Simulation summary

With rev-vdW-DF2, we obtain for Mo5S4Se6 [#164] a volumetric mass density of 6.212 g/cc, a mean NN distance of 2.496 Å, an a-axis lattice constant of 3.243 Å, a lattice parameter c of 31.76 Å and an average Mo-site bond length (6 nearest neighbors) of 2.507 Å.